Calculated properties

ordered Sc0.25Al0.75N (space group Pm-3m) / GGA-PBEsol (remark: doubtful) / energy of mixing ΔE_mix (reference states: ScN and AlN, both in space group Fm-3m): 165.7 meV/atom